DFT results

DFT-PBEsol gives NdIr3B2 [P6/mmm] (+2.4% uniaxial strain along [11-20], other dimensions held) a density of states within about 0.2 eV of the Fermi level of 1.350 states/eV per atom, a spin polarisation near the Fermi level of 87.63 %, a largest spin moment on one atom of 3.119 μB, an energy relative to the unstrained cell of 9.497 meV/atom and a uniaxial stress, positive in tension of 9.329 GPa. DFT-PBEsol predicts that ZrTi7Si8 [Pmmm, No. 47] has a volume of 15 Å³ per atom.